Task: estimate the LDA on r²SCAN+rVV10 geometries result for a polar o-phase (Pca21) Hf0.5Zr0.5O2 (111) film with 3 layers of metal ions and vacuum on both sides (polar c axis, layer-by-layer Hf/Zr ordering, no adsorbates) (remark: not checked against measurements; includes the effect of the field from its faces' net charge).
Answer: surface excess energy per unit area relative to the parent crystal, averaged over both sides 1.517 J/m² and ΔE vs. bulk monoclinic (P21/c) 759.4 meV per cation

Q: What does LDA on r²SCAN+rVV10 geometries give for a polar o-phase (Pca21) HfO2 (011) film with 8 layers of metal ions and vacuum on both sides (polar c axis, 1 O replaced with F (2 F per O) on each face of a 37 Å² surface cell) (remark: not checked against measurements; includes the effect of the field from its faces' net charge; it may have no barrier to the lower form; only metastable)?
A: The area-normalized excess energy ΔE/2A (average of both faces, relative to the crystal and free HF and H2O at 0 K) is 0.684 J/m² and the energy with respect to the bulk monoclinic (P21/c) phase and isolated HF and H2O molecules at 0 K is 246.8 meV per cation.